NbW3Ti2C3 in P3m1 (on the lattice of NbW3Mo2C3) was studied in DFT-r2SCAN, where its ab-plane electron-phonon resistivity at 300 K equals 31.07 μΩ·cm, its phonon resistivity ρph parallel to c at T = 300 K equals 31.53 μΩ·cm, its total EPC strength λ equals 0.353 and its average distance an electron travels between collisions at 300 K equals 6.998 nm.